Calculated properties

1. amorphous indium zinc oxide with an atomic In:Zn ratio of 1:2, Zn atom (neighbours O at 1.92, 1.94, 1.98 and 2.00 Å; nearest metal Zn at 2.88 Å; 2.71 Å from the defect) at interstitial H (charge +1; as a hydroxyl; nearest metals Zn at 2.3 Å, Zn at 2.5 Å, Zn at 2.5 Å, In at 2.6 Å and Zn at 2.7 Å): HSE06 ΔSCF on r²SCAN geometries (remark: not checked against measurements; a learned potential made the glass; without the cell's charged background, about 0.2 eV higher per unit of positive charge) core-level Zn 2p binding-energy shift (relative to its element's mean in the defect-free film) 0.07 eV